Crystal	Space group	System	Method	Remark	Result
LaZrN2	R-3m	-	r2SCAN	-	shear modulus μ 118 GPa; Young's modulus 292 GPa
Fe9Ga7O24 (iron gallium oxide)	P1, No. 1	-	r2SCAN+U	-	V/N 10.5 Å³ per atom
AlV4Te8 (aluminum vanadium telluride)	F-43m, No. 216	-	r2SCAN+rVV10	-	formation energy from the elements -0.54 eV per atom
ZrIn31Te16S32	Cm, No. 8	-	r2SCAN+rVV10	-	calculated band gap 0.24 eV
CaHf2P3 (calcium hafnium phosphide)	P-3m1, No. 164	-	r2SCAN	-	degree of elongation of the equilibrium particle shape 1.04; Wulff shape flatness 1; relative area of the most exposed facet family in the Wulff construction 100 %; weighted surface energy γ̄ (Wulff shape) 0.79 J m-2; nanoparticle formation energy (size 5 nm) -1.305 eV per atom; Wulff shape sphericity Ψ 0.81
BaCdAs2O7	P-1	-	HSE06	-	calculated minimum direct band gap 4.76 eV
intermetallic Mn2Ni	Immm, No. 71	-	r2SCAN+rVV10	-	K0 117 GPa
LuPtAs (lutetium platinum arsenide)	P63/mmc, No. 194	-	r2SCAN	-	V/N 19.3 Å³ per atom
GdInBr6 (gadolinium indium bromide)	C2, No. 5	-	r2SCAN+rVV10	-	K0 13 GPa
C14 Ir2Mg	-	(11-22) surface	r2SCAN	-	work function 4.57 eV
intermetallic Ba2Cu2Ga	R-3m, No. 166	-	r2SCAN	-	V/N 30.7 Å³ per atom
Ag2In2TeS3	C2	-	r2SCAN	-	mass density 5.20 g/cm3; formation energy with respect to competing phases 21 meV atom⁻¹; cohesive energy of the solid 3.22 eV per atom
SnB4O7	Pmn21	-	HSE06	-	HSE06 Fermi surface complexity factor for electrons 1; me* (HSE06, lightest direction) 0.60 m_e; maximum eigenvalue of the electron effective mass tensor at the HSE06 level 0.72 m_e; minimum same-k energy spacing from the lowest conduction band to the next near the conduction band minimum in HSE06 0.89 eV; assured Fermi surface complexity factor for electrons from HSE06 1; assured m*_DOS,e (HSE06) 0.64 m_e
R-Nb2O5	C2/m, No. 12	neutral vacancy on the O sublattice	r2SCAN	unsure	ΔM_tot per vacancy 0.00 Bohr magnetons
CaNi2Si2	I4/mmm	-	r2SCAN	-	total magnetic moment per atom 0.00 μB/atom
intermetallic CaTaPd6	P4/mmm, No. 123	-	r2SCAN	-	formation energy from the elements -0.56 eV per atom
Cu2InAlS4	I-4	-	HSE06	-	formation energy from the elements -0.81 eV per atom
Sn7PtAg16Se16S8	Pm, No. 6	-	r2SCAN+rVV10	-	mass density 5.83 g/cm3; formation energy with respect to competing phases 81 meV atom⁻¹; cohesive energy of the solid 3.33 eV per atom
Tl4P2O7	P-3m1	-	r2SCAN	-	formation energy from the elements -1.79 eV per atom
TaWN	P4/nmm	-	r2SCAN	-	mass density 16.88 g/cm3; formation energy with respect to competing phases 78 meV atom⁻¹; cohesive energy of the solid 7.73 eV per atom; density of states at the Fermi energy 0.22 per eV per atom
AgBiS2	Pnma	neutral S vacancy, S-rich	r2SCAN+rVV10	-	formation energy 1.53 eV
Ba3Ga2O6 (barium gallium oxide)	C2/c, No. 15	-	r2SCAN	-	mass density 5.82 g/cm3; formation energy with respect to competing phases 28 meV atom⁻¹; cohesive energy of the solid 5.21 eV per atom
ordered MgSe0.5S0.5	P-4m2, No. 115	neutral vacancy on the Mg sublattice	r2SCAN+rVV10	-	ΔM_tot per vacancy 0.00 Bohr magnetons
ordered In0.125Ga0.875N	F-43m, No. 216	-	HSE06	-	bandgap calculated with spin–orbit coupling (SOC) 2.47 eV